{"compound": "Co2 Ga3 Ti3", "space_group": "P6_3/mcm", "method": "PBEsol", "incompressibility [GPa]": 152}